Simulation summary

BaSb8 (P4/mmm, #123)
functional: r²SCAN+rVV10
solar absorptivity of a planar surface: 18 %
−ε_1/ε_2 at 633 nm: 1.03
reflectance R at λ = 633 nm: 80 %
visible light transmittance of a film 10 nm thick: 22 %
polarised reflectance contrast ΔR at 633 nm: 37 points
second-highest principal plasma energy divided by the highest: 1

Ba3CdIn2 (P-3m1, #164)
functional: r2SCAN
solar absorptivity of a planar surface: 37 %
−ε_1/ε_2 at 633 nm: 0.59
reflectance R at λ = 633 nm: 64 %
visible light transmittance of a film 10 nm thick: 35 %
polarised reflectance contrast ΔR at 633 nm: 1 points

2H-NbSe2 (P63/mmc)
functional: r²SCAN+rVV10
solar absorptivity of a planar surface: 66 %
−ε_1/ε_2 at 633 nm: 0.00
reflectance R at λ = 633 nm: 32 %

SrCaGa2Si2 (P-6m2, #187)
functional: r2SCAN
solar absorptivity of a planar surface: 56 %
−ε_1/ε_2 at 555 nm: 0.00
reflectance R at λ = 555 nm: 38 %
visible light transmittance of a film 10 nm thick: 33 %
polarised reflectance contrast ΔR at 555 nm: 23 points
second-highest principal plasma energy divided by the highest: 0.93

1T-tantalum diselenide
functional: r2SCAN
solar absorptivity of a planar surface: 55 %
visible light transmittance of a film 200 nm thick: 1 %
reflectance R at λ = 633 nm: 49 %
−ε_1/ε_2 at 633 nm: 0.20
polarised reflectance contrast ΔR at 633 nm: 37 points

Th2NiAs2Po4 (Amm2, #38)
functional: r²SCAN+rVV10
solar absorptivity of a planar surface: 41 %
−ε_1/ε_2 at 633 nm: 0.00
reflectance R at λ = 633 nm: 52 %

K2TiNiH6 (P4/mmm, #123)
functional: r²SCAN+rVV10
solar absorptivity of a planar surface: 62 %
−ε_1/ε_2 at 1064 nm: 0.91
reflectance R at λ = 1064 nm: 66 %
visible light transmittance of a film 10 nm thick: 69 %
polarised reflectance contrast ΔR at 1064 nm: 57 points

Na5Li2Hg (Pmma, #51)
functional: r2SCAN
solar absorptivity of a planar surface: 16 %
−ε_1/ε_2 at 555 nm: 2.54
reflectance R at λ = 555 nm: 78 %
visible light transmittance of a film 10 nm thick: 64 %
polarised reflectance contrast ΔR at 555 nm: 6 points
second-highest principal plasma energy divided by the highest: 0.93

ThSiI (P-3m1)
functional: r²SCAN+rVV10
solar absorptivity of a planar surface: 53 %
−ε_1/ε_2 at 633 nm: 0.00
reflectance R at λ = 633 nm: 37 %

Pd2AuTe3Se3 (P31m)
functional: r²SCAN+rVV10
solar absorptivity of a planar surface: 23 %
−ε_1/ε_2 at 633 nm: 1.15
reflectance R at λ = 633 nm: 79 %
visible light transmittance of a film 10 nm thick: 20 %
polarised reflectance contrast ΔR at 633 nm: 4 points
average interband ε_2 from 800 to 2500 nm: 61.9

SrCuGa (P-6m2, #187)
functional: r2SCAN
solar absorptivity of a planar surface: 28 %
−ε_1/ε_2 at 555 nm: 1.95
reflectance R at λ = 555 nm: 63 %
visible light transmittance of a film 10 nm thick: 56 %
polarised reflectance contrast ΔR at 555 nm: 66 points
second-highest principal plasma energy divided by the highest: 1

Au2Ga2Sn (I4/mmm, #139)
functional: r2SCAN
solar absorptivity of a planar surface: 23 %
−ε_1/ε_2 at 633 nm: 1.02
reflectance R at λ = 633 nm: 78 %
visible light transmittance of a film 10 nm thick: 17 %
polarised reflectance contrast ΔR at 633 nm: 8 points
second-highest principal plasma energy divided by the highest: 1

Pd2IrTe4 (P2/m, #10)
functional: r²SCAN+rVV10
solar absorptivity of a planar surface: 41 %
second-highest principal plasma energy divided by the highest: 0.86
mean absorption cross section per unit volume of a small sphere in water at wavelengths from 400 to 700 nm: 20.2 μm² per μm³

CaPdSn2 (Cmcm, #63)
functional: r2SCAN
solar absorptivity of a planar surface: 44 %
−ε_1/ε_2 at 633 nm: 0.00
reflectance R at λ = 633 nm: 50 %
visible light transmittance of a film 10 nm thick: 26 %
polarised reflectance contrast ΔR at 633 nm: 16 points
average interband ε_2 from 800 to 2500 nm: 21.7

Mg2GaN (P6_3/mmc, #194)
functional: r²SCAN+rVV10
solar absorptivity of a planar surface: 37 %
−ε_1/ε_2 at 633 nm: 1.52
reflectance R at λ = 633 nm: 63 %
visible light transmittance of a film 10 nm thick: 58 %
polarised reflectance contrast ΔR at 633 nm: 60 points

LiZn2Ga (Fm-3m)
functional: r2SCAN
solar absorptivity of a planar surface: 27 %
−ε_1/ε_2 at 800 nm: 0.00
reflectance R at λ = 800 nm: 61 %
visible light transmittance of a film 10 nm thick: 6 %
polarised reflectance contrast ΔR at 800 nm: 0 points
second-highest principal plasma energy divided by the highest: 1

LuIr3B2 (P6/mmm)
functional: r2SCAN
solar absorptivity of a planar surface: 44 %
−ε_1/ε_2 at 633 nm: 0.00
reflectance R at λ = 633 nm: 54 %
visible light transmittance of a film 10 nm thick: 24 %
polarised reflectance contrast ΔR at 633 nm: 21 points
average interband ε_2 from 800 to 2500 nm: 30.6

PtZnSb (F-43m)
functional: r2SCAN
solar absorptivity of a planar surface: 39 %
−ε_1/ε_2 at 633 nm: 0.19
reflectance R at λ = 633 nm: 46 %
visible light transmittance of a film 10 nm thick: 39 %

Al6PbSi4 (R-3c, #167)
functional: r2SCAN
solar absorptivity of a planar surface: 17 %
−ε_1/ε_2 at 350 nm: 1.91
reflectance R at λ = 350 nm: 81 %
visible light transmittance of a film 10 nm thick: 8 %
polarised reflectance contrast ΔR at 350 nm: 2 points
second-highest principal plasma energy divided by the highest: 0.86

BaAg2Ge2 (I4/mmm, #139)
functional: r2SCAN
solar absorptivity of a planar surface: 48 %
−ε_1/ε_2 at 633 nm: 0.00
reflectance R at λ = 633 nm: 41 %
visible light transmittance of a film 10 nm thick: 37 %
polarised reflectance contrast ΔR at 633 nm: 13 points
second-highest principal plasma energy divided by the highest: 0.76

SrGaGe (P-6m2)
functional: r2SCAN
solar absorptivity of a planar surface: 54 %
−ε_1/ε_2 at 300 nm: 0.12
reflectance R at λ = 300 nm: 46 %
visible light transmittance of a film 10 nm thick: 35 %

TiTeSe (P2_1/m, #11)
functional: r2SCAN
solar absorptivity of a planar surface: 58 %
visible light transmittance of a film 200 nm thick: 0.0 %

BaIr2P2 (I4/mmm, #139)
functional: r²SCAN+rVV10
solar absorptivity of a planar surface: 56 %
−ε_1/ε_2 at 633 nm: 0.00
reflectance R at λ = 633 nm: 39 %

LiCaPb (P-6m2)
functional: r2SCAN
solar absorptivity of a planar surface: 54 %
−ε_1/ε_2 at 633 nm: 0.00
reflectance R at λ = 633 nm: 46 %
visible light transmittance of a film 10 nm thick: 25 %
polarised reflectance contrast ΔR at 633 nm: 20 points
second-highest principal plasma energy divided by the highest: 1